First-principles data

| crystal | symmetry | case | theory | remark | result |
|---|---|---|---|---|---|
| ZrMoSi | Pnma | (010) face, 3.5 Å thick film | r2SCAN meta-GGA | - | mean NN distance 2.466 Å; height difference between the highest and lowest nuclei in the film 1.925 Å; minimum nearest-neighbour distance 2.235 Å |
| L21 TiFe2Al | - | neutral antisite Al on the Fe sublattice, 32 atoms per supercell | DFT (PBEsol) | - | density of states within about 0.4 eV of the Fermi energy 0.917 states/eV per atom; DOS spin polarization near E_F -33.40 %; total magnetization of the cell 4.383 Bohr magnetons; largest on-site spin moment 0.632 Bohr magnetons |
| Cu2SnBr6 | - | neutral antisite Cu on the Sn sublattice in a sheet, 36 atoms per supercell | HISS | doubtful | E_vac − E_VBM 7.1 eV |
| MnAl5 | P6_322 | neutral Al vacancy defect (site 1 of 3), 36 atoms per supercell | DFT (PBEsol) | - | average nearest-neighbor outward relaxation at the defect site -0.035 Å; maximum host-atom displacement 0.174 Å |